Computed values

1. Ge(111) surface with H termination, neutral P atom on Ge's site, periodic surface cell, 1.25 nm²: r2SCAN+rVV10 average length of the bonds to the host lattice formed by phosphorus in the topmost atomic plane 2.40 Å, mean P–host bond length d_avg at a site in the second atomic layer 2.39 Å, mean P–host bond distance with P in the 3rd atomic layer 2.40 Å, mean length of the P atom's bonds to the host (in the fourth atomic layer) 2.42 Å, mean length of the P atom's bonds to the host (in the eighth atomic layer) 2.43 Å, mean length of the P atom's bonds to the host (in the top atomic layer, without that site's H) 2.39 Å
2. Si(110) surface with H termination, neutral P atom on Si's site, periodic surface cell, 1.25 nm²: r2SCAN+rVV10 average length of the bonds to the host lattice formed by phosphorus in the topmost atomic plane 2.32 Å, mean P–host bond length d_avg at a site in the second atomic layer 2.33 Å, mean P–host bond distance with P in the 3rd atomic layer 2.35 Å, mean length of the P atom's bonds to the host (in the fourth atomic layer) 2.35 Å, mean distance from phosphorus in the sixth atomic layer to its bonded host neighbours 2.35 Å, mean length of the P atom's bonds to the host (in the top atomic layer, without that site's H) 2.28 Å